DFT results

crystal & space group & case & theory & remark & result \\
\hline
bare Ru(0001) & - & band of the skeletal bend at CH bonded to two C and Co (mixed with the antisymmetric Co-C stretch of CH bonded to two C and Co; 2 modes per cell) at the reacting site after the step CoCp(CO)2 → Co(C5H5)(CO)* + CO*, 1.0 nm² cell & r²SCAN+rVV10 & such values missed their lab check in r2SCAN+rVV10; the product may have lower forms & intensity-weighted band centre (harmonic) 594 cm-1; harmonic frequency of the deuterated isotopologue (D replacing H) 524 cm-1 \\
W(110) with no preadsorbed species & - & band of the bend of NH bonded to C and two W (mixed with the bend of CH bonded to two C and W; the lower in wavenumber of 2 such; 2 modes per cell) at the reacting site after the step aniline → NHPh* + H* (aniline dissociates at a bond to H), 1.1 nm² cell & DFT-PBEsol & such values missed their lab check in r2SCAN+rVV10; the product may have lower forms & intensity-weighted band centre (harmonic) 622 cm-1 \\
α-Al$_2$O$_3$(0001) (hydroxylated, bridging OH: 15.3 nm⁻²) & - & band of the Si-O stretch of O bonded to two Al and Si (mixed with the bend of OH bonded to two Al; skeletal bend at Si bonded to three C and O; one mode per cell) at the reacting site before the step O-SiMe3* + TiCl4 → O-TiCl3* + SiMe3Cl (earlier: SiMe3(NMe2) binds at O-H and loses NMe2 as HNMe2), 1.4 nm² cell & r²SCAN+rVV10 & such values missed their lab check in r2SCAN+rVV10 & harmonic frequency ω 936 cm-1 \\
α-cristobalite SiO$_2$(101) slab bearing 4.9 single silanols (≡Si-OH) per square nanometer of surface & - & band of the skeletal bend at CH bonded to two C and Hf (mixed with the bend of CH bonded to two C and Hf; skeletal bend at Hf bonded to 11 C and O; the higher in wavenumber of 2 such; 4 modes per cell) at the reacting site after the step O-H* + HfCp2Me2 → O-Hf(C5H5)2Me* + CH4, 1.6 nm² cell & DFT-PBEsol & such values missed their lab check in r2SCAN+rVV10; the product may have lower forms & intensity-weighted band centre (harmonic) 827 cm-1 \\
adsorbate-free Si(001)-(2x1) & - & band of the Si-H stretch of SiH3 bonded to C (the higher in wavenumber of 2 such; one mode per cell) at the reacting site after the step SiH4(g) → SiH3* + H* (at the two atoms of one dimer (bare Si and bare C)), 2.4 nm² cell & DFT-PBEsol & another conformer than in r2SCAN+rVV10; the product may have lower forms & harmonic frequency ω 2137 cm-1 \\
Mo(110) with no preadsorbed species & - & band of the symmetric N-H stretch of NH2 bonded to Mo and N (one mode per cell) at the reacting site after the step N2H4 → NHNH2* + H* (N2H4 dissociates at a bond to H), 1.1 nm² cell & rev-vdW-DF2 & such values missed their lab check in r2SCAN+rVV10; the product may have lower forms & harmonic frequency ω 3231 cm-1 \\
(0001) surface of β-Si$_3$N$_4$ bearing 6.0 NH$_2$ and 6.0 NH per square nanometer & - & band of the rock of NH2 bonded to Si (the higher in wavenumber of 2 such; 4 modes per cell) at the reacting site after the step N-MoF5* + N2H4 → N-MoF4(NHNH2)* + HF (earlier: MoF6 binds at N-H and loses F as HF; one surface proton had also moved), 1.5 nm² cell & DFT-PBEsol & such values missed their lab check in r2SCAN+rVV10; the product may have lower forms & intensity-weighted band centre (harmonic) 889 cm-1 \\
zinc-blende GaSb & F$\bar{4}$3m & H-vacancy pair (H$_{\mathrm{i}}$–V$_{\mathrm{Sb}}$), charge 0, Cs symmetry, local vibrational mode: the 3rd highest of 3, a bend or wag of H across its bond to Ga & DFT (r2SCAN) & - & harmonic frequency ω 477 cm-1; harmonic vibrational frequency (64-site supercell, single k-point) 484 cm-1; ω$_{harm}$ (defect H → D) 342 cm-1 \\
anatase O$_2$Ti & - & H-Mg pair (H$_{\mathrm{i}}$–Mg$_{\mathrm{Ti}}$), charge -1, C1 but nearly Cs symmetry, local vibrational mode: the highest of 2, mainly a stretch of O-H & RPBE at r²SCAN's lattice & - & harmonic frequency ω 3551 cm-1 \\
cubic AsB & - & H-C pair (H$_{\mathrm{i}}$–C$_{\mathrm{As}}$), charge 0, C3v symmetry, local vibrational mode: the 5th highest of 9, 2-fold degenerate, in a phonon gap & DFT (r2SCAN) & its lab check passed, but had no case like this & harmonic frequency ω 582 cm-1 \\
2×1 reconstruction of clean Si$_{0.5}$Ge$_{0.5}$(001) & - & band of the Si-Si stretch of SiH2 bonded to C and Si (mixed with the motion of the slab's own bonds; one mode per cell) at the reacting site after the step SiH3CH3(g) → SiH2CH3* + H* (at the two atoms of one dimer (bare Si and bare Si)), 2.5 nm² cell & r²SCAN+rVV10 & the product may have lower forms & harmonic frequency ω 465 cm-1 \\
bare Ir(111) & - & band of the Si-H stretch of SiH bonded to three Ir (one mode per cell) at the reacting site after the step SiH2Cl* → SiH2* + Cl* (earlier: SiH2Cl2 dissociates at its bond to Cl), 1.0 nm² cell & DFT-PBEsol & such values missed their lab check in r2SCAN+rVV10; one H had left the Si atom beforehand, which the equation doesn't show; the product may have lower forms & harmonic frequency ω 2138 cm-1 \\
a-HfO$_2$ surface at a coverage of 6.7 OH/nm² & - & band of the bend of OH bonded to Hf (one mode per cell) at the reacting site before the step O-H* + HfCl4 → O-HfCl3* + HCl, 1.2 nm² cell & DFT-PBEsol & such values missed their lab check in r2SCAN+rVV10; one small patch, and a learned potential made the glass & harmonic frequency ω 833 cm-1 \\
wurtzite GaN & P63mc & Sc on Ga's site next to interstitial N, charge +2, Cs symmetry, local vibrational mode: the 3rd highest of 3, in a phonon gap & HSE06 at r²SCAN's lattice & its lab check passed, but had no case like this & harmonic frequency ω 373 cm-1 \\
O$_4$SiZr & I4$_1$/amd & H-vacancy pair (H$_{\mathrm{i}}$–V$_{\mathrm{Zr}}$), charge -1, C1 symmetry, local vibrational mode: the 3rd highest of 3, in a phonon gap & HSE06 at r²SCAN's lattice & its lab check passed, but had no case like this; may lie within the host's longitudinal optical band & harmonic frequency ω 728 cm-1 \\
zinc-blende ZnSe & F-43m & Cl on Se's site next to interstitial H, charge 0, C2v symmetry, local vibrational mode: the 2nd highest of 4, a bend or wag of H across its bonds to Zn and Zn & DFT (r2SCAN) & - & harmonic frequency ω 797 cm-1; harmonic vibrational frequency (64-site supercell, single k-point) 801 cm-1; ω$_{harm}$ (defect H → D) 572 cm-1; harmonic wavenumber with ³⁷Cl in place of ³⁵Cl at the defect's Cl 797 cm-1 \\